BiHgCsF<sub>6</sub>(11-20) surface (P312), d<sub>slab</sub> = 9.4 Å by HSE06 => E<sub>vac</sub> − E<sub>CBM</sub> 2.93 eV